crystal, symmetry, functional, computed band-gap energy [eV]
ZnPbHg6Se8, Pm, r2SCAN, 0.15